Simulation summary

formula & space group & case & method & remark & result & measured \\
\hline
zinc-blende GaAs & F-43m & Zn on Ga's site & DD-RSH-CAM + a hydrogenic model with r2SCAN's band mass & spin-orbit coupling matters here, and is left out; this method missed its lab check & (0/1-) charge transition level above the VBM 0.03 eV; (0/1-) charge transition level below the CBM 1.54 eV & GaAs (F-43m): defect level above the valence band = 0.031 eV (for Zn, shallow acceptor), defect level above the valence band = 31.4 meV (for Zn, acceptor on Ga site, ground state) \\
orthorhombic YTe$_3$ (yttrium tritelluride) & Cmcm & at the r2SCAN equilibrium geometry, lattice constants ordered a < c < b & LAK + Boltzmann transport with a constant mean free path & not checked against measurements; without dispersion, so weakly bound layers or chains may lie too far apart & [ρ(B) − ρ(0)]/ρ(0) (orbital, B ⊥ J, mean of three axes, Bλ = 100 T nm) 2.0 %; [ρ(B) − ρ(0)]/ρ(0) (orbital, B ⊥ J, mean of three axes, Bλ = 1000 T nm) 88 %; three-axis-averaged longitudinal orbital magnetoresistance at Bλ = 100 T·nm 0.56 %; three-axis-averaged longitudinal orbital magnetoresistance at Bλ = 1000 T·nm 16 % & - \\